At the r²SCAN+U shifted to the HSE06 gap level, VO₂ [C2/m] shows a refractive index at 589 nm (at 40° from a) of 2.46, a refractive index at 589 nm (at 36° from c) of 2.75 and a refractive index at 589 nm (along b) of 2.78. As measured, VO2 (P21/c) has a refractive index of 2.76 (at 3400 nm).
According to r²SCAN shifted to the HSE06 gap, HgMoO₄ [C2/c] has a refractive index at 589 nm (along b) of 2.21, a refractive index at 589 nm (along c) of 2.26 and a refractive index at 589 nm (perpendicular to the bc plane) of 2.54.
According to r²SCAN+U shifted to the HSE06 gap, Mn4SiO7 [P63] has a refractive index at 589 nm (across c) of 2.45 and a refractive index at 589 nm (along c) of 2.91. As measured, Mn4SiO7 (welinite) has a refractive index of 1.864 (at 589 nm, in the basal plane) and a refractive index of 1.88 (at 589 nm, along c).
According to r²SCAN shifted to the HSE06 gap, LiPmS2 [R-3m] has a refractive index at 589 nm (across c) of 2.52 and a refractive index at 589 nm (along c) of 2.40.
According to r²SCAN shifted to the HSE06 gap, TlHF₃ [C2/c] has a refractive index at 589 nm (perpendicular to the bc plane) of 1.74, a refractive index at 589 nm (along b) of 1.80 and a refractive index at 589 nm (along c) of 1.87.
According to r²SCAN+rVV10 shifted to the HSE06 gap, C10H9ClN2O [P-1] has a refractive index at 589 nm (at 20° from b) of 1.54, a refractive index at 589 nm (at 24° from a) of 1.97 and a refractive index at 589 nm (at 31° from c) of 2.10.
At the r²SCAN+rVV10 shifted to the HSE06 gap level, SrLaAuSe₃ [Cmcm] shows a refractive index at 589 nm (along a) of 3.08, a refractive index at 589 nm (along b) of 3.01 and a refractive index at 589 nm (along c) of 3.03.
At the r²SCAN shifted to the HSE06 gap level, Sc₆ReO₁₂ [R3̄] shows a refractive index at 589 nm (across c) of 2.26 and a refractive index at 589 nm (along c) of 2.24.
According to r²SCAN shifted to the HSE06 gap, CsAlSiO₄ [Pna2₁] has a refractive index at 589 nm (along a) of 1.59, a refractive index at 589 nm (along b) of 1.59 and a refractive index at 589 nm (along c) of 1.58. Measurements on CsAlSiO4 (phase not stated) find a refractive index of 1.574 (at 589 nm, optically isotropic) and a refractive index of 1.574 (at 589 nm).
At the r²SCAN+rVV10 shifted to the HSE06 gap level, InIBr [C2] shows a refractive index at 589 nm (along a) of 2.13, a refractive index at 589 nm (along b) of 2.26 and a refractive index at 589 nm (perpendicular to the ab plane) of 2.38.
According to r²SCAN+rVV10 shifted to the HSE06 gap, Sn3Se2Cl2 [C2/m] has a refractive index at 589 nm (at 20° from a) of 3.28, a refractive index at 589 nm (along b) of 3.58 and a refractive index at 589 nm (at 31° from c) of 5.00.
According to r²SCAN+U shifted to the HSE06 gap, ZnFeGeO₄ [P4₁22] has a refractive index at 589 nm (across c) of 2.02 and a refractive index at 589 nm (along c) of 2.01.
According to r²SCAN+rVV10 shifted to the HSE06 gap, KNd₃Te₈ [P2₁/c] has a refractive index at 589 nm (along c) of 2.46, a refractive index at 589 nm (along b) of 2.26 and a refractive index at 589 nm (perpendicular to the bc plane) of 2.97.
According to r²SCAN+rVV10 shifted to the HSE06 gap, PaAsS₄ [C2] has a refractive index at 589 nm (nearly perpendicular to the bc plane) of 2.69, a refractive index at 589 nm (along b) of 3.11 and a refractive index at 589 nm (at 6° from c) of 3.53.
According to r²SCAN+U shifted to the HSE06 gap, CsRb₂CrO₄ [I4̄2m] has a refractive index at 589 nm (across c) of 1.77 and a refractive index at 589 nm (along c) of 1.76.
According to r²SCAN shifted to the HSE06 gap, TlGeRuO6 [P312] has a refractive index at 589 nm (across c) of 3.02 and a refractive index at 589 nm (along c) of 2.75.